When a neutral Zn-on-Ni antisite (site 2 of 2) in Ni6ZnSn in P-6m2 (24-atom cell) is calculated with DFT (PBEsol) (remark: doubtful), the net spin moment of the cell is 0.000 μB.

When the point defect Ti_Sc (site 1 of 3) in discandium trisulfide in R-3, No. 148 (1 in 12) is calculated with v2-sregTM, the net spin moment of the cell is 1.003 μB and the largest spin moment on one atom is 0.651 μB.

We ran DFT (PBEsol) on the point defect Si_Zn in chalcopyrite-type zinc tin antimonide (1 in 8) (remark: doubtful) and found that its net spin moment of the cell is 0.479 μB and its largest spin moment on one atom is 0.024 μB.

When vanadium at the Si position in 2H-carborundum in P63mc, No. 186 (1 in 18) is calculated with DFT (PBEsol), the net spin moment of the cell is 0.999 μB and the largest spin moment on one atom is 0.883 μB.